With PBE, we obtain for the (11-20) surface of rhombohedral Al2CO (aluminium monoxycarbide) (R3m, No. 160) (8.1-Å-thick slab) an ionization potential of 4.85 eV.